Relaxed structures from a DFT study of Ga on Ge's site next to a vacancy of O in GeO2 (P42/mnm)

They can include metastable forms, forms that only their symmetry keeps from distorting, and reference structures, such as a clean host or a free molecule. Many lattices were held, and may come from another functional. Learned potentials proposed many of the starting structures, and made any amorphous part.

A supercell with the defect (1 Ga, 47 Ge and 95 O atoms, net moment 1 μB), relaxed in HSE06:
143
Lattice="0 8.8233 8.6103 8.8233 0 -8.6103 0 8.8233 -8.6103" pbc="T T T"
Ge 8.819 8.828 -14.351
O 7.472 7.472 -14.349
O 7.976 5.274 -12.912
Ge 6.617 6.622 -12.914
O 5.27 7.971 -12.915
O 7.964 9.677 -12.914
Ge 8.821 4.41 -11.483
O 7.454 7.484 -11.467
Ge 4.37 8.781 -11.482
Ge 8.822 8.825 -11.479
O 5.751 10.163 -11.46
O 7.472 11.884 -11.5
Ge 6.649 11.06 -10.069
O 7.973 14.089 -10.057
O 7.974 5.268 -10.047
Ge 6.62 6.603 -10.039
O 5.208 7.937 -10.001
O 3.525 9.62 -10.001
O 7.971 9.688 -10.045
O 5.276 12.383 -10.044
O 7.473 3.061 -8.611
Ge 8.82 4.408 -8.614
O 5.784 5.746 -8.607
O 7.458 7.486 -8.61
Ge 4.55 8.962 -8.605
O 5.813 10.225 -8.609
O 3.074 11.87 -8.611
O 7.487 11.899 -8.613
Ge 4.418 13.24 -8.609
O 5.766 14.584 -8.611
O 7.959 0.857 -7.176
Ge 6.615 2.203 -7.177
O 5.269 3.547 -7.175
O 3.58 5.263 -7.179
O 7.971 5.265 -7.18
Ge 2.193 6.605 -7.165
Ge 6.624 6.603 -7.179
O 5.223 7.948 -7.207
O 0.852 7.991 -7.179
O 3.536 9.635 -7.207
O 7.971 9.69 -7.174
Ge 2.191 11.036 -7.18
Ge 6.657 11.069 -7.154
O 5.278 12.382 -7.174
O 7.962 14.084 -7.165
Ge 6.617 15.439 -7.173
O 7.456 7.481 -5.751
O 5.761 10.173 -5.758
O 3.069 11.867 -5.751
O 5.756 1.344 -5.742
O 3.061 3.06 -5.739
O 7.463 3.051 -5.745
Ge 4.416 4.407 -5.74
Ge 8.817 4.406 -5.746
O 1.357 5.769 -5.731
O 5.755 5.772 -5.745
O 3.065 7.477 -5.704
Ge 4.4 8.811 -5.735
Ge 8.822 8.827 -5.736
O 1.36 10.167 -5.745
O 7.479 11.891 -5.72
Ge 4.415 13.233 -5.737
O 5.764 14.587 -5.737
O 3.559 0.858 -4.305
Ge 2.211 2.205 -4.303
Ge 6.6 2.189 -4.31
O 0.863 3.563 -4.301
O 5.265 3.552 -4.304
O 7.94 5.249 -4.329
O 3.556 5.257 -4.3
Ge 2.208 6.62 -4.29
Ge 6.618 6.616 -4.308
O 0.846 7.968 -4.3
O 5.271 7.973 -4.305
O 3.562 9.683 -4.305
O 7.965 9.679 -4.302
Ge 2.205 11.029 -4.309
Ge 6.61 11.022 -4.299
O 0.837 12.352 -4.329
O 5.267 12.376 -4.302
O 3.562 14.081 -4.312
O 1.307 14.542 -2.976
O 3.073 3.042 -2.857
Ge 4.413 4.41 -2.869
O 1.353 5.765 -2.864
O 5.761 5.764 -2.872
O 3.061 7.473 -2.861
O 7.475 7.467 -2.873
Ge 4.413 8.825 -2.867
O 1.353 10.172 -2.872
O 5.76 10.172 -2.871
O 3.056 11.887 -2.873
O 7.473 11.884 -2.873
Ge 0.001 13.235 -2.895
Ge 4.41 13.241 -2.862
O 5.768 14.59 -2.868
O 3.056 16.291 -2.908
Ga 2.111 15.346 -1.503
Ge 2.191 2.209 -1.429
O 0.856 3.562 -1.436
O 3.558 5.26 -1.433
Ge 2.206 6.617 -1.431
Ge 6.622 6.615 -1.438
O 0.848 7.969 -1.433
O 5.266 7.967 -1.435
O 3.556 9.678 -1.435
O 7.953 9.687 -1.438
Ge 2.203 11.033 -1.438
Ge 6.617 11.029 -1.435
O 0.854 12.384 -1.446
O 5.276 12.365 -1.438
O 3.598 14.091 -1.414
O 0.856 16.832 -1.414
O 1.334 1.372 0.004
O 1.35 5.761 -0.003
O 3.058 7.47 -0.001
O 7.467 7.468 0.001
Ge 0.005 8.829 0.001
Ge 4.413 8.824 0
Ge 8.809 8.828 -0.005
O 1.349 10.177 -0.001
O 5.762 10.173 0.001
O 3.056 11.878 0.001
Ge 0.008 13.243 0.001
Ge 4.416 13.22 -0.005
O 1.339 14.575 0.037
O 0.853 3.559 1.431
O 3.56 5.259 1.433
Ge 2.203 6.614 1.43
O 0.847 7.971 1.433
O 5.264 7.965 1.434
O 3.554 9.675 1.434
Ge 2.205 11.028 1.437
O 0.849 12.373 1.445
O 1.349 5.761 2.853
O 3.058 7.47 2.857
Ge 4.408 8.819 2.869
O 1.352 10.176 2.873
Ge 0.01 13.245 2.875
Ge 2.204 6.616 4.29
O 0.846 7.974 4.299
Ge 0.005 8.822 5.749
O 1.355 10.179 5.742
